Computed values

- In-Ga-Zn oxide (amorphous, 1:4:1 metal atomic ratio), O atom (bonded to 3 Ga and 1 Zn; 3.07 Å from the defect) at an O vacancy holding one H (charge -1; as H on metal; the missing O was bonded to 2 Ga; nearest metals Ga at 1.9 Å, Ga at 2.3 Å, Zn at 2.6 Å, Ga at 2.9 Å and Zn at 3.0 Å): LAK on r2SCAN geometries (remark: such values missed their lab check; a learned potential made the glass; metals trap two of the electrons, and in HSE06 such forms are almost never as stable as charge +1) NQCC C_Q for ¹⁷O -1.41 MHz
- perovskite cell of 8 SrTiO3 units with co-substitution of 2 Sr by Ca and 2 Ti by Zr, single stress-free SQS cell, P1: DD-PBE0 on r2SCAN+rVV10 geometries (remark: not checked against measurements) computed bandgap energy 4.1 eV
- interstitial H in a stack of amorphous SiO2 between TaN(001) electrodes with 4.0 extra O per nm², N = 8.0×10¹³ cm⁻², inside the electrode at 3.2 Å from interface 1: GGA-PBEsol (remark: one site in one model; not checked against measurements) formation energy with the electron reservoir at the electrode Fermi level and H2 molecules as the atomic reservoir 1.38 eV
- fluorine-terminated m-HfO2(001) with a bridging F density of 7.6 nm⁻², C atom (in C2H5O; bonded to 3 H and C) of reacted Si(OEt)4 (split into C6H15O3Si (on Hf and O) and C2H5O (on Hf)), 0.95 nm⁻² coverage: r2SCAN ΔSCF on r2SCAN+rVV10 geometries (remark: its lab check passed, but had no case like this; one of several forms of this termination; the surface is metastable, as it has a lower form; other products may be lower) C 1s binding energy (referenced to the vacuum level of the adsorbate-free surface, calibrated to one measured line) 290.18 eV
- Pt1 Si1 [Pnma, no. 62], unsupported 1.68-nm-thick nanosheet with (100) faces, made, atomic layers: 24, termination: Si on Pt (both surfaces), as-cut outer layer spacing: 0.96 Å: r²SCAN optimized spacing between layers 1 and 2, counted from the top surface 0.816 Å, optimized spacing between layers 2 and 3, counted from the top surface 0.214 Å, optimized spacing between layers 3 and 4, counted from the top surface 0.793 Å
- 4H-SiC (space group P6₃mc) in which V replaces 2.78% of the Si atoms (1.3×10²¹ cm⁻³), charge-neutral periodic doping, quasicubic site bonded to 4 carbon atoms, cell fixed to the undoped r2SCAN lattice, dopant site symmetry m, no spin-orbit interaction: TASK on r2SCAN geometries (remark: not checked against measurements; another form is close in energy, and other methods may prefer it) centroid of the majority-spin V d resonance in the conduction band, measured from the valence band maximum 3.04 eV, bottom of the majority-spin vanadium d band within the conduction band above the valence-band edge 2.65 eV, majority-spin V d band top in the conduction band, referenced to the valence band maximum 3.43 eV, occupation of the majority-spin V d level in the conduction band 0.0 %, PDOS weight on V of the majority-spin V-d conduction-band level 57 %
- Cl-terminated Si(100)-(2×1) (one Cl per dimer atom), F atom (in F2Si; bonded to Si; one of 2 alike) of reacted SiF2 (turned into ClF2Si (with Cl from the slab, on Si)), 0.85 nm⁻² coverage: HSE06 ΔSCF on r2SCAN+rVV10 geometries (remark: its lab check passed, but had no case like this; other products may be lower) F 1s binding energy (referenced to the vacuum level of the adsorbate-free surface, calibrated to one measured line) 691.69 eV
- amorphous In-Ga oxide (In:Ga = 2:1), O atom (bonded to 3 In; 3.56 Å from the defect) at an O vacancy (charge 0; the missing O was bonded to 2 In and 1 Ga; nearest metals Ga at 1.5 Å, In at 1.9 Å, In at 2.4 Å, In at 3.2 Å and Ga at 3.3 Å): r²SCAN (remark: such values missed their lab check; a learned potential made the glass) NQCC C_Q for ¹⁷O 6.29 MHz, asymmetry parameter of the nuclear quadrupole interaction 0.23
- ordered Ga0.75Al0.25P [P-43m, no. 215], Ce-on-Al substitution, alloy with an ordered atomic arrangement: r2SCAN with HSE06 band edges (remark: not checked against measurements) q_max (stable charge states) 1 e, lowest stable charge state 0.00 e
- zinc-blende GaAs [F-43m, no. 216], Ga–Ga defect pair (Ga_As–Ga_As), charge -1, spin 1/2, about C1 symmetry, nucleus: As with 4 Ga at 2.45 to 2.49 Å, 4.14 Å from the atom with the most spin: DD-PBE0 on HSE06 geometries (remark: sensitive to the k-mesh; the isotropic part lacks core polarization) ⁷⁵As isotropic hfcc 23.4 MHz, ⁷⁵As anisotropic hyperfine constant b (A∥ = a + 2b) 15.5 MHz
- missing O atom with 2 F atoms added, near the boundary of amorphous HfO2 on amorphous In2O3, 0.6 Å from interface 1 on the amorphous In2O3 side: HSE (remark: one site in one model; a lower state of another sort isn't counted; a lower structure may be missing; not checked against measurements) E_b (positive = bound) vs. 2 isolated interstitial F atoms 5.8 Å into a-In2O3, E_F at the VBM of a-In2O3 3.80 eV, energy gained by binding 2 separate interstitial F atoms from 5.8 Å into a-In2O3 (positive if bound), E_F at the middle of the a-In2O3 band gap 1.98 eV
- CH3 adsorbed on Al-terminated Al3Ta(110) precovered with 17.9 Ta per nm², 1.4 nm² cell: rev-vdW-DF2 total net Bader charge summed over the adsorbate atoms -0.57 e, work function change upon adsorption, ΔΦ -0.08 eV, top harmonic vibrational frequency of the adsorbed species 2969 cm^-1
- Nb [Im-3m], interstitial Cl, most stable site, Cl next to 6 Nb: r²SCAN (remark: rough, from a coarse k-mesh) relaxation volume ΔV_rel 20.5 Å³
- wurtzite ZnO, Ru-on-Zn substitution, charge 0, spin 2, about Cs symmetry, nucleus: Zn with 4 O at 1.96 to 1.98 Å, 3.13 Å from the atom with the most spin, mean of 2 alike: PBEsol on HSE06 geometries (remark: the isotropic part lacks core polarization) isotropic part of the zinc-67 hyperfine coupling -0.50 MHz, axial component (A∥ − A_iso)/2 of the ⁶⁷Zn hyperfine tensor -0.23 MHz
- bixbyite In2O3 [Ia-3], Al on In's site next to Ga on In's site, charge +1, spin 1/2, on the In site with 6 O at a mean 2.18 Å and the In site with 6 O at a mean 2.19 Å, about C1 symmetry: DD-PBE0 on HSE06 geometries total net spin on aluminum atoms -0.01 electrons, total net spin on gallium atoms -0.01 electrons, total net spin on indium atoms -0.01 electrons, total net spin on oxygen atoms 1.03 electrons
- 4H-SiC, B–Sc defect pair (B_Si–Sc_Si), 4H polytype, charge -1, spin 1/2, on the hexagonal site of Si and the quasi-cubic site of Si, about Cs symmetry, nucleus: C with 1 B at 1.82 Å, 3 Si at 1.92 to 1.93 Å and 1 Sc at 2.81 Å, 2.97 Å from the atom with the most spin: r2SCAN on HSE06 geometries (remark: in a test radical the isotropic part was over 25% off the all-electron value) A_iso(¹³C) 27.8 MHz, dipolar ¹³C hyperfine coupling constant T (A∥ = a_iso + 2T) 5.32 MHz